DFT results

Formula & Symmetry & Case & Theory & Remark & Formation energy [eV] \\
\hline
CuAu-ordered Ga0.5Al0.5As & #115 & neutral arsenic vacancy, 32-atom cell, chemical potentials of the pure elements & DFT (LDA) & doubtful: it includes the strain energy of another functional's geometry & 4.1 \\
Ge3STe2 & #8 & neutral interstitial hydrogen atom, 24-atom cell, chemical potentials of the pure elements & optB88-vdW & doubtful: it includes the strain energy of another functional's geometry & 1.3 \\
GeSi2C2Sn & P3m1 & neutral Ge vacancy, 24-atom cell, from the pure elements & DFT-r2SCAN & doubtful & 1.3 \\
m-zirconium oxide & - & neutral oxygen vacancy (4-fold site), 24-atom simulation cell, O-rich chemical potentials & r2SCAN+D3(BJ)-ATM & - & 6.6 \\
MgZn3S2Se2 & Amm2 & neutral S vacancy, 32-atom cell, from the pure elements & PET-OMat-S (machine-learned potential) & - & 3.6 \\
tin carbide (SnC) & #160 & neutral tin vacancy (site 4 of 4), 32-atom simulation cell, C-rich chemical potentials & PET-OMat-S (machine-learned potential) & - & 5.8 \\
In5Sn & #155 & neutral indium vacancy (next to 10 In and 2 Sn), Sn-rich chemical potentials, 24 atoms per supercell, biaxial ε_∥ = +2% in (0001) & SevenNet-l3i5 (machine-learned potential) & - & 0.2 \\
ordered In0.4Al0.6P & #8 & neutral phosphorus vacancy (site 1 of 3), 30-atom cell, chemical potentials of the pure elements & PET-OMat-S (machine-learned potential) & - & 3.3 \\
ordered Na0.5Li0.5TaO2 & #164 & neutral sodium-on-tantalum antisite defect, in-plane strain: -0.8% biaxial, plane: (0001), cell size: 32 atoms, μ_i = μ_i(pure element) & PET-OMat-S (machine-learned potential) & - & 1.7 \\
Ga4Se3S & P3m1 & neutral Ga-on-S antisite, under -2.4% of biaxial strain in the (0001) plane, 32-atom cell, from the pure elements & PBE+D4 & doubtful: it includes the strain energy of another functional's geometry & 3.4 \\
ordered Si1.5Ge0.5C & #5 & neutral silicon vacancy (next to 3 C and 1 Ge), 36-atom cell, chemical potentials of the pure elements & DFT (LDA) & doubtful: it includes the strain energy of another functional's geometry & 1.6 \\
ordered HfPtS3.5Se0.5 & #1 & neutral sulfur vacancy (site 3 of 7), 24-atom cell, chemical potentials of the pure elements & r2SCAN+D3(BJ) & - & 2.0 \\
Al5Co & #10 & neutral aluminum vacancy (next to 8 Al and 4 Co), 36-atom simulation cell, Al-rich chemical potentials & DFT-PBEsol & - & 0.7 \\
ordered Ba0.5Ca0.5NbO3 & #38 & neutral oxygen vacancy (6-fold site), 30-atom cell, chemical potentials of the pure elements & r2SCAN+rVV10 & doubtful: it includes the strain energy of another functional's geometry & 6.9 \\
ordered LiBr0.5I0.5 & #156 & neutral lithium vacancy (next to 3 Br and 1 I), 36-atom cell, chemical potentials of the pure elements & DFT-PBEsol & - & 3.8 \\
InMnNi2 & #225 & neutral manganese vacancy, 32-atom cell, chemical potentials of the pure elements & DFT-PBE & - & 1.4 \\
ordered Mg0.5Zn0.5Te & #156 & neutral zinc vacancy, 36-atom cell, chemical potentials of the pure elements & PET-MAD-S 1.6 (machine-learned potential) & - & 2.4 \\
silicon diselenide (SiSe2) & #72 & neutral silicon vacancy, 36-atom simulation cell, Se-rich chemical potentials & r2SCAN+D3(BJ)-ATM & doubtful: it includes the strain energy of another functional's geometry & 2.5 \\
GeSiO4 & P-421m & neutral Si-on-Ge antisite, 24-atom cell, from the pure elements & MACE-MPA-0 (machine-learned potential) & - & -2.8 \\
ordered Hf0.5Ti0.5Se2 & #164 & neutral interstitial oxygen atom, 24-atom cell, chemical potentials of the pure elements & DFT-PBEsol & doubtful: it includes the strain energy of another functional's geometry & -1.9 \\
CNTa2 & #156 & neutral tantalum vacancy (next to 3 C and 1 N), 36-atom cell, chemical potentials of the pure elements & r2SCAN+D3(BJ) & - & 3.4 \\
2H-molybdenum(IV) sulfide & #194 & neutral molybdenum vacancy, 24-atom simulation cell, Mo-rich chemical potentials & DFT (LDA) & doubtful: it includes the strain energy of another functional's geometry & 7.1 \\
C2TaTi & #25 & neutral carbon vacancy (next to 2 Ta and 4 Ti), 32-atom cell, chemical potentials of the pure elements & DFT-PBE & - & 0.0 \\
CrHfN3Nb & #156 & neutral hafnium vacancy, 24-atom cell, chemical potentials of the pure elements & DFT-r2SCAN & doubtful: it includes the strain energy of another functional's geometry & -0.6 \\
Ge3N8Zr3 & #5 & neutral interstitial copper atom, 28-atom cell, chemical potentials of the pure elements & vdW-DF-C09 & doubtful: it includes the strain energy of another functional's geometry & 1.9 \\
calcium fluoride (CaF2) & #225 & neutral interstitial fluorine, 24-atom simulation cell, F-rich chemical potentials & PBE+rVV10L & doubtful: it includes the strain energy of another functional's geometry & 1.1 \\
BaAu2 & P6/mmm & neutral Ba vacancy, 36-atom cell, Ba-rich & DFT-r2SCAN & - & 3.5 \\
CGe2Si & #31 & neutral interstitial hydrogen atom, 32-atom cell, chemical potentials of the pure elements & DFT-r2SCAN & doubtful: it includes the strain energy of another functional's geometry & 0.4 \\
C4NbTa2V & #25 & neutral niobium-on-carbon antisite defect (site 4 of 4), 32-atom cell, chemical potentials of the pure elements & DFT-r2SCAN & - & 5.0 \\
CGe3Si2 & #156 & neutral carbon-on-silicon antisite defect (site 1 of 2), 24-atom cell, chemical potentials of the pure elements & rSCAN & doubtful: it includes the strain energy of another functional's geometry & 1.2 \\
BaZnAsF & P4/nmm & neutral Zn vacancy, 32-atom cell, from the pure elements & DFT-PBE & doubtful: it includes the strain energy of another functional's geometry & 1.8 \\
Ga3Pt5 & #65 & neutral platinum vacancy (next to 6 Ga and 7 Pt), 32-atom simulation cell, Ga-rich chemical potentials & DFT-r2SCAN & - & -0.1 \\